DFT results

## gas-phase dissociative electron attachment e⁻ + MoCp2H → MoCp2 + H⁻
B2GP-PLYP-D3(BJ)//ωB97X-D3(BJ) results
remark: not checked against measurements
Eth (thermochemical, 0 K): 2.21 eV

## free-standing (011) slab of monoclinic (P21/c) ZrO2 with 8 cation layers, with 1 NH in place of 1 O per face in a 38 Å² surface unit cell
r²SCAN+rVV10 results
remark: not checked against measurements
interlayer relaxation between cation layers 1 and 2 relative to the bulk (numbered from the surface, averaged over both faces): -14.7 %
interlayer relaxation between cation layers 2 and 3 relative to the bulk (numbered from the surface, averaged over both faces): 4.6 %
interlayer relaxation between cation layers 3 and 4 relative to the bulk (numbered from the surface, averaged over both faces): -2.7 %
interlayer relaxation between cation layers 4 and 5 relative to the bulk (numbered from the surface, averaged over both faces): 1.3 %

## gas-phase reaction GeF3(OH) → GeF2(OH) + F
a collision-limit estimate on CCSD(T)//PBE0-D3(BJ) results
remark: not checked against measurements
maximum possible log10 k∞ at 200 °C, k∞ in s⁻¹: -41.0
maximum possible log10 k∞ at 300 °C, k∞ in s⁻¹: -30.7
maximum possible log10 k∞ at 400 °C, k∞ in s⁻¹: -23.5

## monoclinic HfO2(-111) hydroxylated to 2.3 bridged and 2.3 terminal OH groups/nm², surface O atom (bonded to 2 H and Hf; donating an H bond to Br; 0.4 Å above the adsorbate-free surface's top heavy atom) beside reacted HBr (split into Br (on Hf) and H (on O)), at a coverage of 0.76/nm²
r²SCAN+rVV10 results
remark: other products may be lower
minimum bond distance r_min(O–H): 0.97 Å
d_max(O–H): 0.99 Å
bonded O–Hf distance: 2.29 Å
d(H···Br) of the donated H-bond: 2.21 Å

## the gas-phase reaction cyclo[C(CH2CH3)CH2CH2CH2CH2CH] → cyclo[C(CHCH2)CH2CH2CH2CH2CH] + H2
r²SCAN-D4//PBE0-D3(BJ) results
remark: not checked against measurements
reaction enthalpy at 298 K: 111.2 kJ mol⁻¹

## gaseous PtOCl⁻, triplet, anion of: chlorooxoplatinum
PBE0-D3(BJ)//ωB97X-D3(BJ) results
remark: the singlet is spin-contaminated, so the true gap is probably about twice this
electronic energy difference (singlet minus triplet): 0.31 eV

## amorphous In-Ga-Zn oxide (In:Ga:Zn = 1:3:6), Ga atom (bonded to 4 O; 3.39 Å from the defect) at interstitial H (charge -1; as H on metal; nearest metals Zn at 1.6 Å, Zn at 1.6 Å, In at 2.7 Å, Zn at 3.1 Å and Zn at 3.2 Å)
LAK on r²SCAN geometries results
remark: such values missed their lab check; a learned potential made the glass; usually not the lowest form at this charge; includes a lasting rearrangement of the glass
C_Q(⁷¹Ga): 8.7 MHz

## H⁻ formation via the gas-phase ion-pair process SrH + e → H⁻ + Sr⁺ + e
ωB97M-V//ωB97X-D3(BJ) results
remark: not checked against measurements
Eth (thermochemical, 0 K): 6.64 eV

## Ru [P6_3/mmc, no. 194], P on Ru's site at the top of the slip by 1/3[1-100] on (0001)
DFT (r2SCAN) results
Bader charge on P at the site closest to the fault plane: -0.38 e
nearest-neighbor distance of P on the site nearest the fault plane: 2.545 Å
Bader charge of P far from the fault: -0.37 e
P nearest-neighbour distance far from the fault plane: 2.619 Å
defect relaxation volume away from the fault, in the bulk-like region: -1.4 Å^3

## α-cristobalite SiO2(101) with 4.9 Q3 silanols (single Si-OH) per nm², reaction O-Hf(OMe)3* + H2S → O-Hf(OMe)2(SH)* + MeOH (co-reactant's ligand exchange; following O-H* + Hf(OMe)4 → O-Hf(OMe)3* + MeOH; the grafted Hf is bonded to one O and one OH of the surface), 1.63 nm² simulation cell
r²SCAN+rVV10 results
Bader charge of reacting Hf (TS): 2.67 e
Bader charge of reacting O (TS): -1.20 e
Bader charge of reacting S (TS): -0.39 e
Bader charge of reacting H (TS): 0.36 e

## Sc-doped wurtzite GaN with Sc on 33.3% of cation sites, confined to alternate (0001) planes, Ga32Sc16N48 cell at its equilibrium lattice parameters
r²SCAN+rVV10 results
remark: not checked against measurements
kt2 (electromechanical coupling): 5.7 %

## ZrF4(100) in the β phase, reaction Zr* + NH3(g) → Zr(NH3)* at a top Zr atom (originally bonded to 6 F), in-plane supercell area: 1.54 nm2
r²SCAN+rVV10 results
remark: not checked against measurements
ligand uptake energy (negative = exothermic): -1.60 eV

## clean Si(001)-(2×1) with one subsurface P atom just below the reaction site, reaction AsH3(g) → AsH2* + H* (dissociative adsorption) at the two atoms of one dimer (bare Si and bare Si), 2.36 nm² simulation cell
RPBE//r²SCAN+rVV10 results
remark: r2SCAN+rVV10 missed its lab check on barriers; a lower path may exist; the adsorbed state is at another site
forward reaction barrier from the adsorbed state: 0.58 eV

## β-Ga2O3 [C2/m], vacancy of Ga, charge +2, spin 3/2, on the Ga site with 4 O at a mean 1.84 Å, about C1 symmetry, nucleus: O with 1 O at 1.31 Å, 6.47 Å from the atom with the most spin
DD-PBE0 on HSE06 geometries results
remark: a lower, rearranged state exists; the state is in doubt; the ground state is unsure
¹⁷O isotropic hyperfine coupling constant: -18.5 MHz
¹⁷O anisotropic hfi parameter (A∥ − a)/2: -35.6 MHz
oxygen-17 quadrupole coupling constant (QCC): 16.7 MHz
atomic spin population (Voronoi partitioning): 0.630 electrons

## InGaZnO4 [P2/m, no. 10], Li atom occupying a Zn lattice site complexed with an interstitial H atom (Li_Zn–H_i), ordered cations, ground-state configuration in each charge state
DD-r²SCAN results
remark: the supercell may bias an open shell's anisotropy; not checked against measurements
strain derivative of the defect formation energy, dE_f/dε, for biaxial tension in the (001) plane, q = +1, EF at the VBM: 59 meV/%
formation energy strain slope, uniaxial tension ∥ [100], q = +1, EF − E_VBM = 0: 13 meV/%

## the aqueous oxidation of the Si-Si bond of SiH(SiH3)2-SiH3 (a cluster model of silicon) by Cl2, 3 further explicit waters, etchant at 1 mol/L, one-step oxidation
r²SCAN-D4/SMD//B3LYP-D4 results
remark: this method missed its lab check
Gibbs free energy of the reactant complex relative to the separated reactants at 25 °C: 32.4 kJ mol⁻¹
Gibbs energy of the transition state relative to the separated reactants (Si-Cl forms, Si-O forms, Si-Si breaks, Cl-Cl breaks and H transfer, 25 °C): 66.3 kJ/mol
G_rel of the product complex (25 °C, reference: infinitely separated reactants): -332.6 kJ mol⁻¹

## Si0.5Ge0.5(100)-(2×1), with one H on each dimer atom, etch step (*Ge)2(*SiH)GeH + HF(g) → (*Ge)(*SiH)GeHF + *GeH (HF breaking the Ge-Ge back bond), 1.22 nm² cell
r²SCAN+rVV10 results
remark: one random arrangement of the alloy
Ge-F separation at the saddle point (bond formed in the reaction): 2.07 Å
Ge-H separation at the saddle point (bond formed in the reaction): 1.90 Å
F-H separation at the saddle point (bond broken in the reaction): 1.08 Å
Ge–Ge distance at the saddle point, bond broken by the reaction: 3.15 Å
lower bound on the imaginary frequency of the transition state: 358 cm⁻¹

## Mo(C6H6)2(ads) on a-Al2O3, OH site density 7.2 /nm², adsorbed without dissociation, 0.90/nm²
ωB97M-V//r²SCAN+rVV10 results
remark: not checked against measurements; one small patch, and a learned potential made the glass; the surface is metastable, as it has a lower form
adsorption energy (negative if bound): -1.01 eV

## CoAl [Pm-3m, no. 221], free-standing 1.74 nm diameter [100] nanowire, 60 atoms/cell, cell formula Al30Co30
RPBE on rescaled PBEsol geometries results
remark: another spin state competes
max. site magnetic moment: 1.51 Bohr magnetons
minimum atomic magnetic moment m_min (negative when opposite to the largest moment): -1.51 Bohr magnetons
summed site magnetic moments Σm_i per 60-atom cell: 0.00 Bohr magnetons

## prereaction complex in the gas-phase formation of Mo(OSi(OSiH3)3)(NH2)Cl4 from MoOCl4 and Si(NH2)(OSiH3)3, singlet; second reactant: a molecular model of an amino group on oxide; surface modeled: silicon oxynitride
ωB97X-D3(BJ) results
ΔS(298 K, 1 bar) relative to separated reactants: -203.1 J/(mol K)
Hirshfeld group charge Q of the atoms originating from the first reactant: -0.12 e

## lone Co adatom on an Al-doped Co(0001) surface (1/4 of top-layer sites substituted)
transition-state theory on r²SCAN+rVV10 with RPBE's prefactor results
remark: not checked against measurements; the added element's arrangement is assumed
hop frequency per pathway in the easiest direction at 25 °C: 17 s⁻¹
hop frequency per pathway in the easiest direction at 100 °C: 3100 s⁻¹
hop frequency per pathway in the easiest direction at 250 °C: 1.1e+06 s⁻¹
hop frequency per pathway in the easiest direction at 400 °C: 3e+07 s⁻¹

## gaseous HfH3(SH), name: trihydrido(sulfanyl)hafnium
PBE0-D3(BJ)//ωB97X-D3(BJ) results
remark: not checked against measurements
IE_v: 10.18 eV
AIE (cation rearranges): 8.69 eV
vertical electron affinity (VEA): 0.46 eV
adiabatic electron affinity EA_ad: 0.79 eV
anion VDE: 1.14 eV

## Si(100)-p(2×2) (clean, buckled dimers), C atom (in CH3; bonded to 3 H, and to Si of the surface; one of 2 alike) of reacted InMe3 (split into CH3In (on Si) and 2 × CH3 (on Si)), at a coverage of 0.85/nm²
r²SCAN+rVV10 results
remark: other products may be lower
bonded C–H distance: 1.09 Å
C(adsorbate)-Si(surface) bond distance: 1.89 Å
height above the topmost non-hydrogen atom of the adsorbate-free surface: 1.5 Å

## zb-Al0.83Sc0.17N:Lu with Lu on 2.08% of cation sites, stress-free, Al39Sc8LuN48 SQS supercell, one configuration
DFT (r2SCAN) results
remark: not checked against measurements
energy relative to the wurtzite phase: 76.0 meV per formula unit